{"compound": "Al2Ga2Te2SeS", "system": "2D form", "method": "DFT (PBEsol)", "ΔE_mix vs. isostructural 2D Al4Te2SeS and 2D Ga4Te2SeS [meV atom⁻¹]": -17.80}